Simulation summary

PBEsol run on cubic Sr3Tl13 [Im-3m], wavelength: 532, thickness: 10 finished: lowest of the three principal plasma energies = 4.63 eV, second-highest principal plasma energy divided by the highest = 1, optical reflectivity at a wavelength of 532 nm = 78 %, Q_LSP (−ε′/ε″) at 532 nm = 1.65, lightness L* = 91, CIELAB a* = 1
r2SCAN+rVV10 run on orthorhombic LuHf2Ru3Si3 [Amm2], wavelength: 633, thickness: 10 finished: lowest of the three principal plasma energies = 1.43 eV, second-highest principal plasma energy divided by the highest = 0.28, optical reflectivity at a wavelength of 633 nm = 49 %, Q_LSP (−ε′/ε″) at 633 nm = 0.00, lightness L* = 76, CIELAB a* = -1
r2SCAN run on Li5CuSn2 [I-42d] finished: lowest of the three principal plasma energies = 5.00 eV, solar absorptivity of a planar surface = 34 %, Q_LSP (−ε′/ε″) at 633 nm = 1.78, optical reflectivity at a wavelength of 633 nm = 64 %, reflectivity difference ΔR between polarisations at λ = 633 nm = 2 points, second-highest principal plasma energy divided by the highest = 0.87
PBE run on tetragonal Zr2Nb3 [I4/mmm], wavelength: 633, thickness: 10 finished: lowest of the three principal plasma energies = 5.18 eV, optical reflectivity at a wavelength of 633 nm = 54 %, Q_LSP (−ε′/ε″) at 633 nm = 0.31, lightness L* = 77, CIELAB a* = 2, b* color value (+ yellow, − blue) = -1
PBE run on hexagonal YAl4B [P6/mmm], wavelength: 250, thickness: 10 finished: lowest of the three principal plasma energies = 4.24 eV, optical reflectivity at a wavelength of 250 nm = 66 %, Q_LSP (−ε′/ε″) at 250 nm = 1.12, lightness L* = 82, CIELAB a* = 4, b* color value (+ yellow, − blue) = -2
PBE run on cubic ZrCu2Be [Fm-3m], wavelength: 633, thickness: 10 finished: lowest of the three principal plasma energies = 4.28 eV, lowest plasmon energy = 15.14 eV, optical reflectivity at a wavelength of 633 nm = 45 %, Q_LSP (−ε′/ε″) at 633 nm = 0.06, lightness L* = 69, CIELAB a* = 5
PBEsol run on tetragonal BaPt2B [P4/mbm], wavelength: 633, thickness: 10 finished: lowest of the three principal plasma energies = 2.78 eV, second-highest principal plasma energy divided by the highest = 1, optical transmission window width above the lowest-energy plasmon = 0.00 eV, optical reflectivity at a wavelength of 633 nm = 34 %, Q_LSP (−ε′/ε″) at 633 nm = 0.00, lightness L* = 65
r2SCAN+rVV10 run on cubic Li2ZnGa [F-43m] finished: lowest of the three principal plasma energies = 7.43 eV, solar absorptivity of a planar surface = 26 %, Q_LSP (−ε′/ε″) at 555 nm = 1.26, optical reflectivity at a wavelength of 555 nm = 53 %, daylight transmittance at a film thickness of 10 nm = 83 %, reflectivity difference ΔR between polarisations at λ = 555 nm = 0 points